W2SeTe3 in P3m1, +3.6% biaxial strain in the (0001) plane, other dimensions held; HSEsol; calculated band gap: 0.63 eV
F<sub>3</sub>NiRb in P6<sub>3</sub>/mmc, no. 194; PBE; calculated band gap: 1.54 eV